Computed values

Task: estimate the r2SCAN with half a core hole result for an O atom (neighbours Ga at 1.85 Å (which has 4 O), Zn at 2.05 Å (4 O), Zn at 2.13 Å (5 O), In at 2.15 Å (5 O); 3.01 Å from the defect) at an O vacancy (charge 0; the missing O was bonded to 1 In, 1 Ga and 1 Zn; nearest metals Ga at 1.8 Å, In at 2.1 Å, Zn at 2.4 Å, Ga at 2.8 Å and Ga at 3.2 Å) in amorphous InGaZnO4 (1 eV broadening, energy scale calibrated to ZnO's measured peak) (remark: such values missed their lab check; a learned potential made the glass; it may ionize in a larger cell).
Answer: onset of the O K-edge absorption (where the cross-section reaches 0.25 Mb) 532.45 eV, centroid of the O K-edge absorption (over 528 to 548 eV) 538.91 eV, peak energy of the O K-edge absorption (1st of 4 peaks) 535.6 eV, peak energy of the O K-edge absorption (2nd of 4 peaks) 537.9 eV, peak energy of the O K-edge absorption (3rd of 4 peaks) 541.1 eV and peak energy of the O K-edge absorption (4th of 4 peaks) 543.8 eV

Task: estimate the LAK with a full core hole on r2SCAN geometries result for an O atom (neighbours Zn at 1.79 Å (which has 3 O), In at 2.06 Å (5 O), In at 2.06 Å (5 O); 3.19 Å from the defect) at an O vacancy (charge +2; the missing O was bonded to 2 In, 1 Ga and 1 Zn; nearest metals In at 2.1 Å, In at 2.3 Å, Ga at 2.4 Å, Zn at 2.9 Å and Ga at 3.3 Å) in amorphous oxide with a metal composition of In:Ga:Zn = 3:1:2 (broadening = 1 eV, energy calibrated to expt. ZnO peak) (remark: such values missed their lab check; a learned potential made the glass; includes a lasting rearrangement of the glass).
Answer: onset of the O K-edge absorption (where the cross-section reaches 0.25 Mb) 531.47 eV, centroid of the O K-edge absorption (over 528 to 548 eV) 538.44 eV, peak energy of the O K-edge absorption (1st of 2 peaks) 533.3 eV and peak energy of the O K-edge absorption (2nd of 2 peaks) 540.7 eV

Q: What does r2SCAN with half a core hole give for an O atom (neighbours In at 2.12 Å (which has 6 O), In at 2.15 Å (5 O), In at 2.27 Å (6 O), In at 2.29 Å (6 O)) in amorphous In-Ga-Zn oxide (In:Ga:Zn = 5:1:3) (defect-free, quenched sample 4, 1 eV broadening, energy scale calibrated to ZnO's measured peak) (remark: such values missed their lab check; a learned potential made the glass)?
A: The onset of the O K-edge absorption (where the cross-section reaches 0.25 Mb) is 531.07 eV, the centroid of the O K-edge absorption (over 528 to 548 eV) is 538.64 eV, the peak energy of the O K-edge absorption (1st of 2 peaks) is 533.3 eV and the peak energy of the O K-edge absorption (2nd of 2 peaks) is 540.0 eV.

Task: estimate the LAK with a full core hole on r2SCAN geometries result for an O atom (neighbours Ga at 1.80 Å (which has 4 O), Zn at 1.96 Å (5 O), In at 2.14 Å (5 O)) in amorphous oxide with a metal composition of In:Ga:Zn = 1:3:6 (pristine structure from quench run 2, 1 eV line broadening, absolute energy scale set by the measured peak of ZnO) (remark: such values missed their lab check; a learned potential made the glass).
Answer: onset of the O K-edge absorption (where the cross-section reaches 0.25 Mb) 531.89 eV, centroid of the O K-edge absorption (over 528 to 548 eV) 538.32 eV, peak energy of the O K-edge absorption (1st of 3 peaks) 533.4 eV, peak energy of the O K-edge absorption (2nd of 3 peaks) 535.4 eV and peak energy of the O K-edge absorption (3rd of 3 peaks) 538.4 eV

Task: estimate the r2SCAN with a full core hole result for an O atom (of a hydroxyl; neighbours Zn at 2.04 Å (which has 4 O), Zn at 2.05 Å (4 O), In at 2.24 Å (6 O); H at 0.970 Å; 0.97 Å from the defect) at interstitial H (charge +1; as a hydroxyl; nearest metals Zn at 2.5 Å, Zn at 2.5 Å, In at 2.8 Å, In at 2.9 Å and In at 3.1 Å) in amorphous In-Zn-O with In:Zn = 1:1 (broadening = 1 eV, energy calibrated to expt. ZnO peak) (remark: such values missed their lab check; a learned potential made the glass).
Answer: onset of the O K-edge absorption (where the cross-section reaches 0.25 Mb) 533.60 eV, centroid of the O K-edge absorption (over 528 to 548 eV) 539.38 eV, peak energy of the O K-edge absorption (1st of 3 peaks) 536.1 eV, peak energy of the O K-edge absorption (2nd of 3 peaks) 538.2 eV and peak energy of the O K-edge absorption (3rd of 3 peaks) 545.0 eV

Q: What does LAK with a full core hole on r2SCAN geometries give for an O atom (neighbours Ga at 1.89 Å (which has 5 O), In at 2.03 Å (4 O), In at 2.17 Å (5 O); 2.61 Å from the defect) at an O vacancy (charge +2; the missing O was bonded to 4 In; nearest metals In at 2.4 Å, Ga at 2.4 Å, In at 2.6 Å, In at 2.7 Å and In at 2.7 Å) in amorphous oxide with a metal composition of In:Ga:Zn = 3:1:1 (broadening = 1 eV, energy calibrated to expt. ZnO peak) (remark: such values missed their lab check; a learned potential made the glass; the structure isn't a minimum in HSE06)?
A: The onset of the O K-edge absorption (where the cross-section reaches 0.25 Mb) is 531.54 eV, the centroid of the O K-edge absorption (over 528 to 548 eV) is 538.17 eV, the peak energy of the O K-edge absorption (1st of 3 peaks) is 533.0 eV, the peak energy of the O K-edge absorption (2nd of 3 peaks) is 538.1 eV and the peak energy of the O K-edge absorption (3rd of 3 peaks) is 541.7 eV.

Q: What does r2SCAN with a full core hole give for an O atom (neighbours Ga at 1.84 Å (which has 4 O), Zn at 1.95 Å (4 O), Ga at 1.98 Å (5 O)) in amorphous In-Ga-Zn oxide (In:Ga:Zn = 1:2:1) (defect-free, quenched sample 4, 1 eV broadening, energy scale calibrated to ZnO's measured peak) (remark: such values missed their lab check; a learned potential made the glass)?
A: The onset of the O K-edge absorption (where the cross-section reaches 0.25 Mb) is 532.43 eV, the centroid of the O K-edge absorption (over 528 to 548 eV) is 538.71 eV, the peak energy of the O K-edge absorption (1st of 4 peaks) is 534.2 eV, the peak energy of the O K-edge absorption (2nd of 4 peaks) is 539.8 eV, the peak energy of the O K-edge absorption (3rd of 4 peaks) is 542.5 eV and the peak energy of the O K-edge absorption (4th of 4 peaks) is 546.4 eV.